First-principles data

Crystal, Symmetry, Functional, Incompressibility [GPa]
In2TeS, Pmn21, DFT (PBEsol), 29
cubic Ta3Mo5, "Im-3m, #229", DFT (r2SCAN), 250
trigonal LiLuSTe, "P3m1, #156", DFT (PBEsol), 43
trigonal MgYAu2Zn2, "P-3m1, #164", DFT (PBEsol), 94